{"compound": "monoclinic PdTl2KF6", "space_group": "#14", "method": "DFT-r2SCAN", "main component Vzz of the EFG tensor at K [×10²¹ V/m²]": -1.92, "EFG asymmetry parameter η at the K site": 0.99, "K NQCC (absolute value) [MHz]": 2.81, "K NQR frequency ν_NQR (highest line) [MHz]": 1.62, "main component Vzz of the EFG tensor at Tl [×10²¹ V/m²]": -6.55, "EFG asymmetry parameter η at the Tl site": 0.20}
{"compound": "monoclinic TaMnLaSrO6", "space_group": "#7", "method": "r²SCAN+U", "main component Vzz of the EFG tensor at Ta [×10²¹ V/m²]": -3.20, "EFG asymmetry parameter η at the Ta site": 0.84, "Ta NQCC (absolute value) [MHz]": 246, "Ta NQR frequency ν_NQR (highest line) [MHz]": 48.7}
{"compound": "hexagonal AlNi2Ca", "space_group": "#194", "method": "DFT-r2SCAN", "main component Vzz of the EFG tensor at Ca [×10²¹ V/m²]": -4.42, "EFG asymmetry parameter η at the Ca site": 0.00, "Ca NQCC (absolute value) [MHz]": 4.36, "Ca NQR frequency ν_NQR (highest line) [MHz]": 0.934, "main component Vzz of the EFG tensor at Ni [×10²¹ V/m²]": 3.45, "EFG asymmetry parameter η at the Ni site": 0.00}
{"compound": "orthorhombic Al6Ga2Pt", "space_group": "#71", "method": "DFT-r2SCAN", "main component Vzz of the EFG tensor at Ga [×10²¹ V/m²]": 2.05, "EFG asymmetry parameter η at the Ga site": 0.23, "Ga NQCC (absolute value) [MHz]": 8.48, "Ga NQR frequency ν_NQR (highest line) [MHz]": 4.27}